Calculated properties

At the DFT (r2SCAN) level, double perovskite strontium aluminum tantalate (Fm-3m, #225) shows a shear modulus of 119 GPa, an elastic modulus (E) of 295 GPa, a Poisson ratio of 0.24, a density ρ of 6.74 g/cc, a bulk modulus B of 188 GPa and a Ranganathan–Ostoja-Starzewski anisotropy index of 0.08.

According to DFT (r2SCAN), AlGa2Ni3 (P4/mmm, #123) has a shear modulus of 61.7 GPa, an elastic modulus (E) of 166 GPa, a Poisson ratio of 0.34, a density ρ of 8.00 g/cc, a bulk modulus B of 178 GPa and a Ranganathan–Ostoja-Starzewski anisotropy index of 3.2.

At the r2SCAN+rVV10 level, In2SrP2 (P6_3/mmc, #194) shows a shear modulus of 38.3 GPa, an elastic modulus (E) of 94.4 GPa, a Poisson ratio of 0.23, a density ρ of 4.83 g/cc, a bulk modulus B of 59.1 GPa and a Ranganathan–Ostoja-Starzewski anisotropy index of 0.03.

According to DFT (r2SCAN), Al3Rh2Y2 (C2/m, #12) has a shear modulus of 47.7 GPa, an elastic modulus (E) of 124 GPa, a Poisson ratio of 0.30, a density ρ of 5.79 g/cc, a bulk modulus B of 103 GPa and a Ranganathan–Ostoja-Starzewski anisotropy index of 1.1.

At the DFT (r2SCAN) level, IrAg3F7 (Cm, #8) shows a shear modulus of 8.0 GPa, an elastic modulus (E) of 22.7 GPa, a Poisson ratio of 0.41, a density ρ of 6.76 g/cc, a bulk modulus B of 40.5 GPa and a Ranganathan–Ostoja-Starzewski anisotropy index of 8.5.

According to DFT (r2SCAN), FeMoP2 (P6_3/mmc, #194) has a shear modulus of 132 GPa, an elastic modulus (E) of 321 GPa, a Poisson ratio of 0.22, a density ρ of 6.62 g/cc, a bulk modulus B of 187 GPa and a Ranganathan–Ostoja-Starzewski anisotropy index of 0.30.

At the DFT (r2SCAN) level, Al2IrRhFe2Ti2 (P-4m2, #115) shows a shear modulus of 140 GPa, an elastic modulus (E) of 346 GPa, a Poisson ratio of 0.24, a density ρ of 8.84 g/cc, a bulk modulus B of 221 GPa and a Ranganathan–Ostoja-Starzewski anisotropy index of 0.00.

At the r2SCAN+rVV10 level, Y5Te6 (C2/m, #12) shows a shear modulus of 32.3 GPa, an elastic modulus (E) of 80.3 GPa, a Poisson ratio of 0.24, a density ρ of 5.90 g/cc, a bulk modulus B of 52.5 GPa and a Ranganathan–Ostoja-Starzewski anisotropy index of 1.5.